First-principles data

[r2SCAN] cobalt silicide CoSi2 in Fm-3m, decohesion at a (111) layer of interstitial boron atoms, C1 fluorite type, B density 2.05 nm⁻² (1/4 planar primitive cells), cell kept neutral, split between atomic planes 1.53 Å apart, Si as the outermost layer on each side (remark: not checked against measurements; may depend on the slab's thickness): change in relaxed ideal work of fracture per B atom (energy at the new surface minus that in the bulk, negative if embrittling) = -1.45 eV, change in relaxed work of separation ΔW_sep/W_sep,0 relative to the pure crystal = -14.2 %, relaxed cleavage energy (sum over both faces) = 2.88 J m-2